Simulation summary

Task: estimate the r²SCAN+rVV10 result for single Al atom on suspended monolayer h-BN with a B monovacancy, 6% biaxial tension applied (adsorbed state, relaxed).
Answer: QB(Al) 2.47 e, atomic moment of aluminum by Hirshfeld analysis 0.00 Bohr magnetons, total spin moment of the cell 0 Bohr magnetons and shortest Al-N distance 1.78 Å

Q: What does r²SCAN on r²SCAN+rVV10 geometries give for an Al atom (in C4H10AlO; bonded to O and C, and to 2 O of the surface) of the adsorbed product of the step O-H* + AlMe2(OiPr) → O-AlMe(OiPr)* + CH4 on α-cristobalite SiO2(101) with 4.9 single silanols per nm² (coverage 0.61 per nm²) (remark: the product may have lower forms)?
A: The ground-state QTAIM charge of Al is 2.42 e, the final-state Bader charge of Al, including the core-hole charge is 2.76 e and the extra electrons in the adsorbate's Bader volumes with the core hole relative to the ground state (overestimate of charge transfer) is 0.24.

Q: What does r²SCAN on r²SCAN+rVV10 geometries give for an Al atom (bonded to 4 Cl; one of 2 alike) of gaseous aluminium trichloride dimer (Al2Cl6) (isolated molecule)?
A: The ground-state QTAIM charge of Al is 2.38 e and the final-state Bader charge of Al, including the core-hole charge is 2.52 e.

Q: What does r²SCAN give for Al_Ga at the (10-10) IDB* inversion domain boundary in gallium(III) nitride in P63mc (charge state 0)?
A: The Q_Bader(Al), site nearest the fault plane is 2.50 e, the d_min(Al–X) at the site nearest the fault plane, X = any neighboring atom is 1.884 Å, the Bader charge on Al in the bulk-like region far from the fault is 2.50 e, the dNN(Al) far from the fault is 1.896 Å and the relaxation volume Ω_rel in the bulk-like region distant from the fault is -2.0 Å^3.

Task: estimate the r²SCAN (VASP) result for Al substituting for Si at an intrinsic stacking fault (ISF) on (111) in silicon in Fd-3m (q = 0, including its carrier, as in heavily doped material).
Answer: Q_Bader(Al), site nearest the fault plane 1.9 e, minimum Al–Si separation for the site nearest the fault plane 2.423 Å, off-site shift Δr(Al) at the site closest to the fault 0.01 Å, Bader charge on Al in the bulk-like region far from the fault 1.9 e, distance from Al to its nearest Si neighbor in the bulk-like region far from the fault 2.411 Å and off-site shift Δr(Al) at a site remote from the fault 0.00 Å

Q: What does r²SCAN on r²SCAN+rVV10 geometries give for an Al atom (bonded to 3 Cl, and to 2 O of the surface) of intact adsorbed AlCl3 on OH-terminated m-HfO2(-111) (terminal OH: 2.3 nm⁻², bridging OH: 2.3 nm⁻²) (adsorption density 0.76 nm⁻²)?
A: The ground-state QTAIM charge of Al is 2.44 e, the final-state Bader charge of Al, including the core-hole charge is 2.69 e and the extra electrons in the adsorbate's Bader volumes with the core hole relative to the ground state (overestimate of charge transfer) is 0.29.

Task: estimate the r²SCAN on r²SCAN+rVV10 geometries result for a surface Al atom (bonded to 3 O, and to C of the adsorbate; 0.4 Å above the adsorbate-free surface's top heavy atom) beside intact adsorbed hexafluorobutadiene on bare, unpassivated (0001) surface of the α polymorph of Al2O3 (adsorption density 0.73 nm⁻²).
Answer: ground-state QTAIM charge of Al 2.44 e and final-state Bader charge of Al, including the core-hole charge 2.80 e

Task: estimate the r²SCAN+rVV10 result for individual Al atom on a free-standing 1H-MoTe2 monolayer in which O occupies one Te site of the upper Te plane (landing site when arriving from above).
Answer: QB(Al) 0.95 e, atomic moment of aluminum by Hirshfeld analysis 0.01 Bohr magnetons, total spin moment of the cell 1 Bohr magnetons and shortest Al-O distance 1.82 Å

Q: What does r²SCAN give for a vacancy of N in wurtzite AlN in P63mc (charge +3)?
A: The mean Bader charge on 3 Al atoms at 2.3 Å from the defect centre is 2.32 e, the q_Bader(Al) for one atom 2.6 Å from the defect center is 2.37 e, the mean Bader charge on 11 N atoms at 3.1 Å from the defect centre is -2.39 e, the q_Bader(Al) for one atom 3.1 Å from the defect center is 2.41 e and the q_Bader(N) for one atom 4.8 Å from the defect center is -2.43 e.

Task: estimate the r²SCAN result for the Sn_Zn-Al_Zn complex in zincite (zinc(II) oxide) (charge +1, atom: Al with 4 O at 1.76 to 1.80 Å, part of the defect).
Answer: Al Bader charge q (ground state) 2.47 e

Q: What does r²SCAN give for an Al atom (bonded to 5 O at 1.79 to 1.99 Å; 3.9 Å into the amorphous Al2O3 from the electrode's outer plane) in a stack of a-Al2O3 with W(110) top and bottom electrodes (remark: one small model of the interface; the stack has a lower, rebuilt form)?
A: The ground-state QTAIM charge of Al is 2.59 e and the electron gain on the core-hole atom in bands within about 1 eV of the Fermi level is 0.01.

Q: What does r²SCAN on r²SCAN+rVV10 geometries give for a surface Al atom (bonded to 6 Ru and 3 Al, and to Zn of the adsorbate; 0.1 Å below the adsorbate-free surface's top heavy atom; one of 2 alike) beside intact adsorbed ZnEt2 on clean (110) surface of RuAl (adsorption density 1.00 nm⁻²) (remark: at best metastable, as a reacted form is lower)?
A: The ground-state QTAIM charge of Al is 1.77 e and the final-state Bader charge of Al, including the core-hole charge is 0.30 e.

Task: estimate the r²SCAN result for an excess Al atom in non-crystalline Nb2O5 (charge state +3, averaged over cells) (remark: a learned potential made the glass).
Answer: q_Bader(Al) at the migration saddle 2.58 e, total spin moment at the transition state (TS) of the hop 0 Bohr magnetons, nearest-neighbor distance of Al at the transition state of migration 1.76 Å and saddle-point strain energy of the amorphous network during migration 5.04 eV

Q: What does r²SCAN give for scandium trialuminide in Pm-3m (L12 structure)?
A: The Bader charge of Al (on the site beside 8 Al and 4 Sc) is -0.42 e and the Bader charge of Sc (on the site beside 12 Al) is 1.24 e.

Q: What does r²SCAN on r²SCAN+rVV10 geometries give for a surface Al atom (bonded to 6 Ni and 4 Al, and to F of the adsorbate; 0.1 Å above the adsorbate-free surface's top heavy atom; Al-Ni 2.46 to 2.62 Å, Al-Al 2.88 to 3.01 Å, Al-adsorbate F 1.70 Å; one of 2 alike) beside reacted SF6 (split into F3S (on Ni) and 3 × F (on Al)) on clean (110) surface of NiAl (adsorption density 1.08 nm⁻²) (remark: other products may be lower)?
A: The ground-state QTAIM charge of Al is 1.93 e and the final-state Bader charge of Al, including the core-hole charge is 0.70 e.

Task: estimate the r²SCAN result for Al migration by the interstitial mechanism in TiN in Fm-3m.
Answer: QTAIM charge of Al in the ground-state configuration 2.43 e, magnetic moment of Al in the lowest-energy state 0.0 Bohr magnetons, ΔV_rel (ground state) 18.6 Å^3, nearest aluminum-nitrogen separation in the lowest-energy state 1.80 Å and nearest aluminum-titanium separation in the lowest-energy state 2.27 Å

Task: estimate the r²SCAN result for an excess Al atom in non-crystalline Si2N2O (charge +3 e, most stable site in each amorphous cell, cell-averaged) (remark: a learned potential made the glass; the guest binds to a flaw of the glass in some cells).
Answer: QB(Al) 2.54 e and total spin moment of the cell 0 Bohr magnetons

Q: What does r²SCAN give for an extra Al atom in porous organosilicate glass (SiCOH) with two methyl groups to three Si (charge 0, mean over cells) (remark: the glass is a bond-switching model)?
A: The Bader net charge qB of Al at the initial site of the migration path is 2.05 e, the M_tot (initial state of migration) is 1 Bohr magnetons, the Al nearest-neighbor distance before migration is 1.68 Å and the lattice strain energy of the amorphous network before the migration jump is 8.53 eV.

Task: estimate the r²SCAN result for Al_Nb in diniobium nitride in P-31m.
Answer: net Bader charge of aluminum 1.22 e, magnetic moment on the Al atom 0.0 Bohr magnetons, Ω_rel -2.3 Å^3 and minimum Al-N distance 2.17 Å

Task: estimate the r²SCAN result for interstitial Al (Al_i) diffusion in tungsten mononitride in Pm-3m (remark: a structure wasn't relaxed in its final electronic state).
Answer: Bader atomic charge of aluminum in the transition-state configuration 2.55 e, magnetic moment of Al at the transition state 0.01 Bohr magnetons, relaxation volume ΔV_rel at the transition state 17.1 Å^3 and d_min(Al-N) at the TS 1.84 Å

Task: estimate the r²SCAN result for v_As in zincblende aluminum arsenide (charge state +3).
Answer: mean Bader charge on 4 Al atoms at 3.1 Å from the defect centre 1.89 e and mean Bader charge on 12 As atoms at 4.1 Å from the defect centre -1.99 e

Q: What does r²SCAN give for Al_Cu at the (111) extrinsic stacking fault in copper in Fm-3m?
A: The Q_Bader(Al), site nearest the fault plane is 1.75 e, the d_min(Al–X) at the site nearest the fault plane, X = any neighboring atom is 2.542 Å, the Bader charge on Al in the bulk-like region far from the fault is 1.75 e, the dNN(Al) far from the fault is 2.541 Å and the relaxation volume Ω_rel in the bulk-like region distant from the fault is 2.6 Å^3.

Task: estimate the r²SCAN result for interstitial Al (Al_i) diffusion in dimolybdenum carbide in Pbcn (setting with a shortest and b longest).
Answer: QTAIM charge of Al in the ground-state configuration 1.63 e, magnetic moment of Al in the lowest-energy state 0.0 Bohr magnetons, ΔV_rel (ground state) 14.3 Å^3, nearest aluminum-carbon separation in the lowest-energy state 2.26 Å and nearest aluminum-molybdenum separation in the lowest-energy state 2.37 Å

Q: What does r²SCAN give for an excess Al atom in non-crystalline MgAl2O4 (charge state +3, averaged over cells) (remark: a learned potential made the glass)?
A: The q_Bader(Al) at the migration saddle is 2.56 e, the total spin moment at the transition state (TS) of the hop is 0 Bohr magnetons, the nearest-neighbor distance of Al at the transition state of migration is 1.78 Å and the saddle-point strain energy of the amorphous network during migration is 8.54 eV.

Q: What does r²SCAN on r²SCAN+rVV10 geometries give for a surface Al atom (bonded to 6 Al, and to N of the adsorbate; 0.7 Å above the adsorbate-free surface's top heavy atom) beside intact adsorbed SiMe3(NMe2) on clean Al(111) (adsorption density 0.91 nm⁻²)?
A: The ground-state QTAIM charge of Al is 0.49 e and the final-state Bader charge of Al, including the core-hole charge is -0.54 e.

Q: What does r²SCAN give for the F_i-Al_Ge complex in α-germanium (at the measured lattice, charge -2, atom: Al with 1 F at 1.80 Å and 4 Ge at 2.45 to 2.58 Å, part of the defect)?
A: The Al Bader charge q (ground state) is 2.03 e.

Q: What does r²SCAN (VASP) give for Al substituting for Ru at an intrinsic stacking fault (ISF) on (111) in ruthenium metal in Fm-3m?
A: The Q_Bader(Al), site nearest the fault plane is 2.0 e, the minimum Al–Ru separation for the site nearest the fault plane is 2.677 Å, the off-site shift Δr(Al) at the site closest to the fault is 0.06 Å, the Bader charge on Al in the bulk-like region far from the fault is 1.9 e, the distance from Al to its nearest Ru neighbor in the bulk-like region far from the fault is 2.715 Å and the off-site shift Δr(Al) at a site remote from the fault is 0.00 Å.

Task: estimate the r²SCAN result for Al-for-Ta substitution in amorphous Ta2N (site average) (remark: a learned potential made the glass).
Answer: QB(Al) 1.67 e, atoms-in-molecules (AIM) volume of Al 7.5 Å^3, magnetic moment on Al 0.0 Bohr magnetons and nearest-neighbour distance from Al 1.94 Å

Task: estimate the r²SCAN (VASP) result for Al on In's site at the coherent twin boundary on (111) in InP in F-43m (a rotation twin, charge 0).
Answer: Q_Bader(Al), site nearest the fault plane 2.1 e, minimum Al–P separation for the site nearest the fault plane 2.405 Å, off-site shift Δr(Al) at the site closest to the fault 0.00 Å, Bader charge on Al in the bulk-like region far from the fault 2.1 e, distance from Al to its nearest P neighbor in the bulk-like region far from the fault 2.404 Å and off-site shift Δr(Al) at a site remote from the fault 0.00 Å

Q: What does r²SCAN on r²SCAN+rVV10 geometries give for an Al atom (bonded to O and 2 C, and to Co of the surface) of intact adsorbed AlMe2(OiPr) on bare CoSi2(111), ending in a Si-Co-Si trilayer (coverage 0.91 per nm²) (remark: at best metastable, as a reacted form is lower)?
A: The ground-state QTAIM charge of Al is 2.23 e, the final-state Bader charge of Al, including the core-hole charge is 1.81 e and the extra electrons in the adsorbate's Bader volumes with the core hole relative to the ground state (overestimate of charge transfer) is 1.04.

Q: What does r²SCAN on r²SCAN+rVV10 geometries give for an Al atom (in C2H6Al; bonded to 2 C, and to 2 O of the surface) of reacted AlMe3 (split into C2H6Al (on O) and CH3 (on Mo)) on Mo(110)-(2×1) with 0.5 ML of O in threefold hollow sites (adsorption density 0.89 nm⁻²) (remark: other products may be lower)?
A: The ground-state QTAIM charge of Al is 2.35 e, the final-state Bader charge of Al, including the core-hole charge is 2.54 e and the extra electrons in the adsorbate's Bader volumes with the core hole relative to the ground state (overestimate of charge transfer) is 0.41.

Q: What does r²SCAN give for an excess Al atom in non-crystalline WO3 (charge state +3, averaged over cells) (remark: a learned potential made the glass)?
A: The q_Bader(Al) at the migration saddle is 2.60 e, the total spin moment at the transition state (TS) of the hop is 0 Bohr magnetons, the nearest-neighbor distance of Al at the transition state of migration is 1.77 Å and the saddle-point strain energy of the amorphous network during migration is 6.38 eV.